Computed values

[r2SCAN meta-GGA] Ca₃BN₃ in P6₃/m, hexagonal, for T = 600 K: κ_lat = 4.1 W m-1 K-1, κL (isotopically pure) = 4.2 W m-1 K-1, lattice thermal conductivity at a grain size of 100 nm = 3.2 W m-1 K-1, phonon thermal diffusivity = 1.6 mm²/s, heat capacity at constant volume (Cv) = 2.67 MJ/(m³ K), heat-capacity-weighted anharmonic linewidth (% of frequency) = 3.0
[r2SCAN meta-GGA] zinc-blende GaAs, for T = 300 K: κ_lat = 44 W m-1 K-1, κL (isotopically pure) = 45 W m-1 K-1, lattice thermal conductivity at a grain size of 100 nm = 17 W m-1 K-1, phonon thermal diffusivity = 26 mm²/s, heat capacity at constant volume (Cv) = 1.69 MJ/(m³ K), heat-capacity-weighted anharmonic linewidth (% of frequency) = 0.48; vs experimental value: thermal conductivity 44 W/(m K) (zincblende, 298 K)
[r2SCAN meta-GGA] BaUO₂(PO₄)F in P2₁/c, monoclinic, for T = 300 K: κ_lat = 0.89 W m-1 K-1, κL (isotopically pure) = 0.89 W m-1 K-1, lattice thermal conductivity at a grain size of 100 nm = 0.82 W m-1 K-1, phonon thermal diffusivity = 0.44 mm²/s, heat capacity at constant volume (Cv) = 2.02 MJ/(m³ K), heat-capacity-weighted anharmonic linewidth (% of frequency) = 4.3
[r²SCAN+rVV10] 3R-MoSeS, for T = 300 K: κ_lat = 46 W m-1 K-1, κL (isotopically pure) = 52 W m-1 K-1, lattice thermal conductivity at a grain size of 100 nm = 19 W m-1 K-1, phonon thermal diffusivity = 24 mm²/s, heat capacity at constant volume (Cv) = 1.89 MJ/(m³ K), heat-capacity-weighted anharmonic linewidth (% of frequency) = 0.25
[r2SCAN meta-GGA] C11b Ti₂Pd, for T = 600 K (remark: metallic, and in good metals electrons carry most of the heat; by r2SCAN, their part is 47 W/(m K) at 300 K; the lattice part leaves out scattering by electrons, so may be too high): κ_lat (a axis) = 5.0 W m-1 K-1, lattice thermal conductivity κl in the b direction = 5.0 W m-1 K-1, c-axis lattice thermal conductivity = 4.1 W m-1 K-1
[r2SCAN meta-GGA] Sr₃BCNCl₂ in Pnma, orthorhombic, for T = 300 K: κ_lat = 1.6 W m-1 K-1, κL (isotopically pure) = 1.7 W m-1 K-1, lattice thermal conductivity at a grain size of 100 nm = 1.5 W m-1 K-1, phonon thermal diffusivity = 1.0 mm²/s, heat capacity at constant volume (Cv) = 1.59 MJ/(m³ K), heat-capacity-weighted anharmonic linewidth (% of frequency) = 2.7
[r2SCAN meta-GGA] Mg₆HfO₈ in Fm3̄m, cubic, for T = 600 K: κ_lat = 4.2 W m-1 K-1, κL (isotopically pure) = 4.2 W m-1 K-1, lattice thermal conductivity at a grain size of 100 nm = 3.3 W m-1 K-1, phonon thermal diffusivity = 1.1 mm²/s, heat capacity at constant volume (Cv) = 3.68 MJ/(m³ K), heat-capacity-weighted anharmonic linewidth (% of frequency) = 5.7
[r²SCAN+U] Ca₂CrNbO₆ in P2₁/c, monoclinic, for T = 300 K: κ_lat = 7.3 W m-1 K-1, κL (isotopically pure) = 7.3 W m-1 K-1, lattice thermal conductivity at a grain size of 100 nm = 4.9 W m-1 K-1, phonon thermal diffusivity = 2.6 mm²/s, heat capacity at constant volume (Cv) = 2.79 MJ/(m³ K), heat-capacity-weighted anharmonic linewidth (% of frequency) = 1.7
[r2SCAN meta-GGA] Na₃Ca₃GaP₄ in P6₃mc, hexagonal, for T = 600 K: κ_lat (a axis) = 1.1 W m-1 K-1, lattice thermal conductivity κl in the b direction = 1.1 W m-1 K-1, c-axis lattice thermal conductivity = 1.2 W m-1 K-1
[r²SCAN+U] NiSiO3 in C2/c, at 600 K: κ_lat = 3.1 W m-1 K-1, κL (isotopically pure) = 3.1 W m-1 K-1, lattice thermal conductivity at a grain size of 100 nm = 2.7 W m-1 K-1, phonon thermal diffusivity = 0.92 mm²/s, heat capacity at constant volume (Cv) = 3.38 MJ/(m³ K), heat-capacity-weighted anharmonic linewidth (% of frequency) = 4.0
[r2SCAN meta-GGA] Mg3MoN4 in Pmn21, at 600 K: κ_lat (a axis) = 19 W m-1 K-1, lattice thermal conductivity κl in the b direction = 15 W m-1 K-1, c-axis lattice thermal conductivity = 20 W m-1 K-1
[r2SCAN meta-GGA] AgMgPO₄ in I4̄, tetragonal, for T = 300 K: κ_lat (a axis) = 2.1 W m-1 K-1, lattice thermal conductivity κl in the b direction = 2.1 W m-1 K-1, c-axis lattice thermal conductivity = 1.8 W m-1 K-1